Compound, Symmetry, Case, Method, Remark, Result
N₄RuTiW₂, "Pmm2, orthorhombic", -, DFT (PBEsol), -, density of states within about 0.2 eV of the Fermi energy 0.478 states/eV per atom
Ga3AlN3As, P3m1, +2.4% shear strain between [1-100] and [11-20], mTASK, -, density of states within about 0.2 eV of the Fermi energy 0.067 states/eV per atom
CaIrZn, Imma, -, DFT (PBEsol), -, density of states within about 0.2 eV of the Fermi energy 0.722 states/eV per atom; isotropic shear modulus μ (Hill approximation) 46.53 GPa; VRH Young's modulus 122.9 GPa; polarization-averaged intraband plasma energy 3.740 eV; ⟨ρλ⟩ (orientational average) 14.64 10⁻¹⁶ Ω m²; Poisson's ratio (Voigt–Reuss–Hill average) 0.321
CuGaLaNi, "R3m, rhombohedral", -, DFT (r2SCAN), -, density of states within about 0.2 eV of the Fermi energy 0.662 states/eV per atom; mean Fermi speed 4.119 10⁵ m/s
Cu₇Ir, "Fm3̄m, cubic", -, HLE17, -, density of states within about 0.2 eV of the Fermi energy 0.304 states/eV per atom
fluorite-type PtSn₂, "Fm3̄m, cubic", (110) plane strained biaxially by -1.2%, hybrid DFT (HSE06), -, density of states within about 0.2 eV of the Fermi energy 0.270 states/eV per atom; mean Fermi speed 10.38 10⁵ m/s; strain energy per atom 2.720 meV/atom; avg. in-plane stress (+ = tension) -1.651 GPa
Al₂CuHf₂Pd, "C2/m, monoclinic", -, DFT (PBEsol), -, density of states within about 0.2 eV of the Fermi energy 1.006 states/eV per atom; isotropic shear modulus μ (Hill approximation) 80.34 GPa; VRH Young's modulus 204.0 GPa; Poisson's ratio (Voigt–Reuss–Hill average) 0.270; longitudinal wave speed c_L in a polycrystal 5.032 km s⁻¹; polycrystalline transverse sound velocity 2.827 km s⁻¹
AuMoNiTi, "P4mm, tetragonal", -, optB88-vdW, -, density of states within about 0.2 eV of the Fermi energy 1.292 states/eV per atom; mean Fermi speed 1.782 10⁵ m/s
InPt₂Zn, "Pmm2, orthorhombic", "(010)-plane biaxial strain: +1%, cell clamped out of plane", r2SCAN+SOC, -, density of states within about 0.2 eV of the Fermi energy 0.269 states/eV per atom; mean Fermi speed 10.35 10⁵ m/s; strain energy per atom 3.618 meV/atom; avg. in-plane stress (+ = tension) 3.461 GPa
RhSn2, I4/mcm, +2% biaxial strain in the (110) plane, DFT (PBEsol), -, density of states within about 0.2 eV of the Fermi energy 0.418 states/eV per atom; strain energy per atom 9.763 meV/atom; avg. in-plane stress (+ = tension) 3.943 GPa
BiCoSe, "Pmn2₁, orthorhombic", keeping the CoBiTe lattice, DFT (PBEsol), -, density of states within about 0.2 eV of the Fermi energy 0.543 states/eV per atom
InLa₇, "Fm3̄m, cubic", -, DFT (r2SCAN), -, density of states within about 0.2 eV of the Fermi energy 1.343 states/eV per atom
MnOs₂Sc₂Sn, "P3̄m1, trigonal", -, AM05, -, density of states within about 0.2 eV of the Fermi energy 0.489 states/eV per atom; electron spin polarization in an energy window around E_F -48.77 %; largest local magnetic moment (spin contribution) 3.143 μ_B
MnAu5, Cmmm, -, r2SCAN+rVV10, -, density of states within about 0.2 eV of the Fermi energy 0.318 states/eV per atom; electron spin polarization in an energy window around E_F -20.64 %; largest local magnetic moment (spin contribution) 4.409 μ_B
Cu2NbAs2, P-3m1, -, HSE12s, -, density of states within about 0.2 eV of the Fermi energy 0.527 states/eV per atom
Y2Cu3In, Cm, -, hybrid DFT (HSE06), -, density of states within about 0.2 eV of the Fermi energy 0.463 states/eV per atom
Te₃Y₄, "R3̄m, rhombohedral", -, mTASK, -, density of states within about 0.2 eV of the Fermi energy 0.444 states/eV per atom
Al₂Ga₃N₄Sb, "R3m, rhombohedral", -, DFT (r2SCAN), doubtful, density of states within about 0.2 eV of the Fermi energy 0.133 states/eV per atom
H₂In₂Sr, "P3̄m1, trigonal", -, WC, -, density of states within about 0.2 eV of the Fermi energy 0.055 states/eV per atom
NbV₄, "R3̄m, rhombohedral", P = 12 GPa, DFT (PBEsol), -, density of states within about 0.2 eV of the Fermi energy 1.565 states/eV per atom
CN₃VW₃, "P6̄m2, hexagonal", -, SCAN, -, density of states within about 0.2 eV of the Fermi energy 0.423 states/eV per atom
IrCoAl2, Fm-3m, on the lattice of IrRhAl2, DFT (r2SCAN), -, density of states within about 0.2 eV of the Fermi energy 0.345 states/eV per atom; mean Fermi speed 6.182 10⁵ m/s; electron spin polarization in an energy window around E_F 34.57 %; largest local magnetic moment (spin contribution) 0.908 μ_B; polarization-averaged intraband plasma energy 5.553 eV; ⟨ρλ⟩ (orientational average) 11.48 10⁻¹⁶ Ω m²
Co₂MoNb₃, "Fmm2, orthorhombic", -, optB88-vdW, -, density of states within about 0.2 eV of the Fermi energy 0.954 states/eV per atom
MoTaW₆, "P4/mmm, tetragonal", -, DFT (PBEsol), "doubtful: the k-mesh, or the interpolation on it, may be too coarse", density of states within about 0.2 eV of the Fermi energy 0.388 states/eV per atom
B₂MoTi₂, "P4/mbm, tetragonal", -, r2SCAN+SOC, -, density of states within about 0.2 eV of the Fermi energy 0.466 states/eV per atom
AgCo₂Ta, "P4/mmm, tetragonal", -, hybrid DFT (HSE06), "doubtful: the average over energy may be far from the value at the Fermi level itself, and can even change the other way", density of states within about 0.2 eV of the Fermi energy 0.113 states/eV per atom
BCV₂, "Amm2, orthorhombic", -, r2SCAN+SOC, -, density of states within about 0.2 eV of the Fermi energy 0.487 states/eV per atom; mean Fermi speed 4.078 10⁵ m/s
Al₇Ca₂Cu, "P4mm, tetragonal", -, SG4, -, density of states within about 0.2 eV of the Fermi energy 0.256 states/eV per atom
CHf₂Zr₂, "P4/mmm, tetragonal", -, DFT (PBEsol), doubtful, density of states within about 0.2 eV of the Fermi energy 1.168 states/eV per atom
MnCoSe2, P-4m2, -, r2SCAN+rVV10, doubtful: it relaxed to a cell whose proportions differ from the given one's by over 8%, density of states within about 0.2 eV of the Fermi energy 0.670 states/eV per atom; mean Fermi speed 2.435 10⁵ m/s; electron spin polarization in an energy window around E_F -7.55 %; largest local magnetic moment (spin contribution) 4.240 μ_B
Co₂PbSn₃, "Fmm2, orthorhombic", P = 8 GPa, rev-vdW-DF2, -, density of states within about 0.2 eV of the Fermi energy 0.499 states/eV per atom
AuBi₂Ga, "R3m, rhombohedral", -, WC, -, density of states within about 0.2 eV of the Fermi energy 0.533 states/eV per atom; mean Fermi speed 5.885 10⁵ m/s